According to N12, Cd3Hg2STe4 (R3m) has an E$_f$ of -0.3 eV/atom. According to PET-OMat-S (machine-learned potential), GeIr$_2$Ni$_2$Si (P4mm) has a lowest zone-center optical phonon frequency (negative if imaginary) of 87.19 cm⁻¹.